Simulation summary

At the r2SCAN meta-GGA level, O at the Σ7 (321)[-111] symmetric tilt grain boundary in fcc Ir (most stable site, one solute atom per 0.83 nm²) shows a shortest O-Ir distance from the solute of 1.97 Å, a Bader charge of the O solute of -0.82 e and a Voronoi volume of the O solute of 15.1 Å³.